DFT results

compound & system & theory & remark & result \\
\hline
a-GaZnO (Ga:Zn = 1:1) & metal atom (of those within 4 Å) whose 1s level changes most at interstitial H (charge +1) & HSE06 ΔSCF on r2SCAN geometries & not checked against measurements; a learned potential made the glass; some sites include a lasting rearrangement of the glass & 1σ of the Ga 2p CLS (N = 18 sites with Ga as that atom) 0.31 eV; 1σ of the Zn 2p CLS (N = 14 sites with Zn as that atom) 0.40 eV \\
amorphous In-Ga-Zn oxide (In:Ga:Zn = 3:1:2) & metal atom (of those within 4 Å) whose 1s level changes most at interstitial H (charge +1) & HSE06 ΔSCF on r2SCAN geometries & not checked against measurements; a learned potential made the glass; some sites aren't minima in HSE06; some sites include a lasting rearrangement of the glass & 1σ of the Ga 2p CLS (N = 7 sites with Ga as that atom) 0.37 eV; 1σ of the In 3d CLS (N = 11 sites with In as that atom) 0.26 eV \\